Relaxed structures from a DFT study of these cases:
- solid Re(C7H11)(CO)3 (C7H11 has SMILES C=C(C)[CH-]C(=C)C); molecular crystal, hypothetical packing copied from the Mn analogue
- gaseous Re(C7H11)(CO)3 (C7H11 has SMILES C=C(C)[CH-]C(=C)C); hypothetical packing copied from the Mn analogue

They can include metastable forms, forms that only their symmetry keeps from distorting, and reference structures, such as a clean host or a free molecule. Many lattices were held, and may come from another functional.

The crystal (Re(C7H11)(CO)3), relaxed in rev-vdW-DF2 with the lattice free:
{"group": "P2_1/m", "cell": {"a": 5.803, "b": 13.396, "c": 6.665, "beta": 97.32}, "sites": [["C", "2e", 0.3205, 0.25, 0.1319], ["C", "2e", 0.3691, 0.75, 0.2799], ["C", "4f", 0.2142, 0.1507, 0.5852], ["C", "4f", 0.264, 0.0639, 0.143], ["C", "4f", 0.3643, 0.6414, 0.6891], ["C", "4f", 0.4172, 0.154, 0.1922], ["H", "2e", 0.1471, 0.25, 0.0459], ["H", "4f", 0.078, 0.0824, 0.1271], ["H", "4f", 0.2118, 0.6845, 0.714], ["H", "4f", 0.2998, 0.0055, 0.259], ["H", "4f", 0.3014, 0.0321, 0.9979], ["H", "4f", 0.3249, 0.5666, 0.629], ["O", "2e", 0.2246, 0.75, 0.1404], ["O", "4f", 0.0927, 0.0918, 0.6486], ["Re", "2e", 0.4075, 0.25, 0.4803]]}

A free molecule (10 C, 11 H, 3 O and 1 Re atoms), relaxed in rev-vdW-DF2:
25
pbc="F F F"
H -1.546 -2.531 0.782
H -0.727 -2.262 2.347
H -2.398 -1.707 2.118
H -1.186 0.075 -2.827
H -0.2 1.56 -2.947
H -1.931 1.677 -2.57
H 0.21 -0.188 2.933
H -0.189 1.38 2.081
H 0.607 2.686 -1.049
H -0.046 2.421 0.64
H -1.879 -0.793 -0.76
O 1.841 -3.054 0.656
O 2.189 -0.529 -2.842
O 3.622 1.101 1.155
C 1.547 -1.948 0.416
C 1.764 -0.375 -1.764
C 2.673 0.599 0.699
C -1.422 -1.826 1.617
C -1.022 1.075 -2.402
C -0.112 0.3 2.01
C 0.123 2.002 -0.347
C -1.267 -0.089 -0.191
C -0.943 -0.47 1.157
C -0.736 1.03 -0.92
Re 1.028 -0.132 0.007
